First-principles data

* Y3Sc3In2N8 in P2/m: optB88-vdW (remark: doubtful: it includes the strain energy of another functional's geometry) formation energy from the elements -1.67 eV atom⁻¹
* monoclinic PdVTe$_4$ in Cm, 2D slab, 2 layers: optB86b-vdW (remark: doubtful) WF 4.80 eV
* 1T-TiS2 in P-3m1, Li substituting for Ti, 1 in 9: rVV10 electronic density of states near the Fermi level (within about 0.4 eV) 0.363 states/eV per atom
* Mg2HfTiN4 in P2/m, neutral Mg vacancy (site 1 of 2), 32-atom cell, from the pure elements: PET-OMat-S (machine-learned potential) formation energy E$_f$ 4.95 eV
* hexagonal Au$_2$YMg in P6$_3$/mmc, Ag atom occupying a Mg lattice site, 1 in 8: HSE06 hybrid DFT ΔE$_{sub}$ 0.76 eV
* orthorhombic HfScLuO$_5$ in Cmc2$_1$, Cl atom occupying an O lattice site (site 2 of 5), 1 in 20: HSE06 hybrid DFT (remark: doubtful: two programs disagree under PBEsol) ΔE$_{sub}$ 4.93 eV
* monoclinic In$_4$Au$_5$Ag$_3$Mg$_2$Ca$_2$ in Cm: DFT (PBEsol) ρ 9.933 g/cm3, average nearest-neighbor distance 2.801 angstrom, lattice parameter along the a axis 16.62 angstrom, length of lattice vector b 4.739 angstrom, lattice parameter c 8.213 angstrom, conventional-cell β 101.4 °
* monoclinic Ca$_6$S$_5$ (010) in C2/m, 6.0 Å film: r2SCAN meta-GGA specific surface energy 1.07 J/m^2
* tetragonal PtV$_8$ (101) in I4/mmm, 11.4 Å film: MEAM (force field) specific surface energy 2.69 J/m^2
* Ag4Al3 in Immm, (100) surface, 7.6 Å film: DFT-LDA WF 4.50 eV
* tetragonal NbTi in I4/mmm: HSE06 hybrid DFT electronic density of states near the Fermi level (within about 0.4 eV) 1.291 states/eV per atom
* tetragonal Ga$_2$InMg$_9$ in P4/mmm: r2SCAN meta-GGA (remark: doubtful: the k-mesh, or the interpolation on it, may be too coarse) lattice parameter along the a axis 4.359 angstrom, lattice parameter c 13.14 angstrom
* rhombohedral Na$_3$Cs$_3$As$_2$ in R-3m, Si atom occupying an As lattice site, 1 in 8: RS-DDH (remark: doubtful: the k-mesh, or the interpolation on it, may be too coarse) theoretical largest spacing between adjacent energy levels near the Fermi level 0.475 eV, total spin moment m$_s$ of the cell 2.999 μB, largest on-site spin moment 0.400 μB
* hexagonal CoTi$_5$ in P6$_3$/mmc, neutral Co vacancy defect, 36-atom cell: r2SCAN meta-GGA average displacement of first-nearest-neighbor atoms away from the defect site -0.114 angstrom, largest atomic shift in the host crystal 0.522 angstrom
* Zn8In8PO19 in R3m: PBEsol+U (remark: doubtful: the moment doesn't fit the electron count, so bands are partly filled on this k-mesh) largest on-site spin moment 0.211 μB
* rhombohedral Ni$_3$C: SCAN+rVV10 electronic density of states near the Fermi level (within about 0.4 eV) 0.584 states/eV per atom
* hexagonal Sc$_2$AsTe (11-20) in P6$_3$/mmc, 9.8 Å film: HSE06 hybrid DFT electronic density of states near the Fermi level (within about 0.4 eV) 0.372 states/eV per atom
* monoclinic LaTeO$_4$F in C2/m, neutral Te vacancy defect, 28-atom cell: PBEsol+SOC total spin moment m$_s$ of the cell 1.996 μB, largest on-site spin moment 0.829 μB, largest single-atom μ$_{orb}$ (magnitude) 0.001 μB
* monoclinic Ga$_5$InTeSe$_5$ in Cm: rVV10 formation energy from the elements -0.49 eV atom⁻¹
* orthorhombic Ni$_3$Pd$_2$Co$_3$ in Pmmm: PET-OMat-S (machine-learned potential) volume per atom 12.1 A^3/atom
* monoclinic In$_2$CdS$_2$Se$_2$ in C2: HISS theoretical largest spacing between adjacent energy levels near the Fermi level 2.520 eV, theoretical E$_{LUMO}$ − E$_{HOMO}$ 2.520 eV; vs experiment: In2CdS2Se2 (phase not stated): band gap = 1.95 eV (298 K)
* cubic RuMnNbTi in F-43m: r2SCAN meta-GGA volume per atom 14.4 A^3/atom
* monoclinic HgCa$_2$Br$_6$ in C2/m, 2D slab, 4 layers: MACE-MPA-0+D3(BJ) (machine-learned potential) cleaving energy 0.19 J/m^2
* monoclinic Ag$_2$Au$_8$Sc (100) in C2/m, 21.4 Å film: DFT (PBEsol) electronic density of states near the Fermi level (within about 0.2 eV) 0.284 states/eV per atom
* Zr3GeO8 in I-42m, Au substituting for Zr (8-fold site), 1 in 6: vdW-DF2 total spin moment m$_s$ of the cell 1 μB, largest on-site spin moment 0.332 μB
* fergusonite NbLaO$_4$ in C2/c, Se atom occupying a Nb lattice site, 1 in 4: DFT (PBEsol) total spin moment m$_s$ of the cell 1 μB, largest on-site spin moment 0.251 μB
* tetragonal WFe$_5$Si$_4$ (110) in P4/mmm, 7.7 Å film: HSEsol theoretical energy gap 0.00 eV
* monoclinic Zn$_5$Hg$_3$S$_8$ in Pm, neutral Hg vacancy defect (site 1 of 3), 32-atom cell: DFT (PBEsol) (remark: doubtful: the moment doesn't fit the electron count, so bands are partly filled on this k-mesh) total spin moment m$_s$ of the cell 0.713 μB, largest on-site spin moment 0.161 μB
* orthorhombic PtTe$_5$ in Cmmm: PET-MAD-S 1.6 (machine-learned potential) lowest ω$_{opt}$(Γ) (< 0 if imaginary) 45.87 cm⁻¹
* Hf5TiNi4Zn2 in I4/mmm: PET-OMat-S (machine-learned potential) (remark: doubtful: the cell and its end members may not have kept one structure) mixing energy relative to Ti$_3$Ni$_2$Zn and Hf$_3$Ni$_2$Zn in the P4/mmm structure 11.90 meV atom⁻¹
* Na3AlAs2 in Ibam, Se substituting for As, 1 in 16: r2SCAN meta-GGA lattice parameter along the a axis 6.955 angstrom, length of lattice vector b 13.60 angstrom, lattice parameter c 6.179 angstrom, average distance from the dopant site to its 2 nearest neighbors 2.599 angstrom, per-atom volume change ΔV/V$_0$ 0.865 %
* orthorhombic Al$_4$TaTi (010) in Cmcm, 6.1 Å film: PBEsol+DMFT largest long-lived d-shell local moment in the paramagnetic state 0.270 μB, max. instantaneous d moment 1.690 μB, quasiparticle mass renormalization 1.133